Crystal, Case, Functional, Remark, net number of W atoms deposited per unit area per cycle at 300 °C [atoms/nm²], net number of W atoms deposited per unit area per cycle at 400 °C [atoms/nm²]
"plasma-free ALD of W metal on W(110) by successive pulses of WCl₆, HI and H₂", "doses: 10 Pa for 2 s then 100 Pa for 10 s then 100 Pa for 10 s, with 5 s purges", a mean-field microkinetic model on RPBE//rev-vdW-DF2 (worse than guessing on published processes), this model missed its lab check; self-limited growth, 0.37, 0.39